Computed values

r2SCAN run on Na2LiAlP2 (Cmce) finished: high-frequency edge of the phonon DOS = 470 1/cm, zone-center wavenumber νLO of the highest longitudinal mode = 469 1/cm, mean vibrational frequency = 243 1/cm, θD (from mean phonon frequency) = 466 K, widest phononic band gap = 7 1/cm, zero-point energy (ZPE) = 45.2 meV atom⁻¹
PBEsol+SOC run on Y2PdPt3Al2 (P3m1) finished: superconducting Tc for a Coulomb pseudopotential of 0.10 = 0.23 K, superconducting Tc for a Coulomb pseudopotential of 0.16 = 0.00 K